Computed values

When a single mercury impurity atom in Y4Si3 [No. 220] is calculated with r2SCAN meta-GGA, the heat of solution of mercury on the silicon sublattice is -0.09 eV, the ΔH_sol(Hg on Si site) at saturation is 0.65 eV and the relaxation volume of Hg on the Si site is 5.9 Å³.